Simulation summary

V1 Zn3 [P63/mmc, No. 194] was studied in PET-OMat-S (machine-learned potential), where its G_VRH equals 47.34 GPa, its VRH Young's modulus equals 124.9 GPa, its C11 equals 192.1 GPa, its C12 equals 103.6 GPa, its C13 equals 58.57 GPa and its C33 equals 212.4 GPa.
Within PET-OMAD-S+D3(BJ) (machine-learned potential), As4 In4 Mg1 Se1 [R3m, No. 160] is found to have a G_VRH of 21.28 GPa, a VRH Young's modulus of 56.58 GPa, a C11 of 92.41 GPa, a C12 of 41.22 GPa, a C13 of 33.91 GPa and a C33 of 94.43 GPa.
Cs1 F6 Hg1 In1 [P312, No. 149] was studied in PET-MAD-S 1.6 (machine-learned potential), where its G_VRH equals 7.21 GPa, its VRH Young's modulus equals 19.85 GPa, its C11 equals 48.66 GPa, its C12 equals 37.62 GPa, its C13 equals 17.73 GPa and its C33 equals 25.34 GPa.
Bi1 Ca1 H1 Mg1 [P4/nmm, No. 129] was studied in SevenNet-l3i5 (machine-learned potential), where its G_VRH equals 8.89 GPa, its VRH Young's modulus equals 24.42 GPa, its C11 equals 59.66 GPa, its C12 equals 24.51 GPa, its C13 equals 24.64 GPa and its C33 equals 34.86 GPa.
S3 Se2 Te1 Zn6 [P-4m2, No. 115] was studied in Stillinger-Weber (force field), where its G_VRH equals 35.20 GPa, its VRH Young's modulus equals 93.32 GPa, its C11 equals 144.6 GPa, its C12 equals 58.26 GPa, its C13 equals 70.47 GPa and its C33 equals 116.5 GPa.
InSnCu4 [F-43m] was studied in MACE-MPA-0 (machine-learned potential), where its G_VRH equals 28.28 GPa, its VRH Young's modulus equals 76.29 GPa, its C11 equals 107.9 GPa, its C12 equals 72.18 GPa, its C44 equals 38.49 GPa and its isotropic Poisson ratio (VRH) equals 0.349.
Within PET-MAD-S 1.6 (machine-learned potential), As3 Cd2 P1 [C2, No. 5] is found to have a G_VRH of 21.89 GPa, a VRH Young's modulus of 55.84 GPa, a maximum phonon frequency at Γ (simulation cell) of 348.1 cm⁻¹, an alloy formation enthalpy from the I4122 parent compounds CdAs2 and CdP2 of 11.27 meV per atom, an isotropic Poisson ratio (VRH) of 0.276 and a longitudinal sound speed in the polycrystalline material of 3.630 km s⁻¹.
Within MACE-MPA-0 (machine-learned potential), MgTiAuPt [F-43m] is found to have a G_VRH of 21.49 GPa, a VRH Young's modulus of 61.04 GPa, an isotropic Poisson ratio (VRH) of 0.420, a longitudinal sound speed in the polycrystalline material of 3.670 km s⁻¹, a polycrystalline transverse sound velocity of 1.361 km s⁻¹ and a Debye temperature from elastic constants of 180.3 K.